Simulation summary

CuCl$_{2}$·2H$_{2}$O [C2/m] | r²SCAN+rVV10 | maximum atomic magnetic moment μ$_{max}$: 0.67 μ_B | saturation magnetization: 0.00 T | E(lowest non-FM order) − E(FM): -18 meV per magnetic atom
La$_{2}$MgPdO$_{6}$ [P2$_{1}$/c] | PBE | volumetric mass density: 6.60 g/cm^3 | ΔE vs. competing phases: -45 meV/atom | atomisation energy per atom: 5.68 eV per atom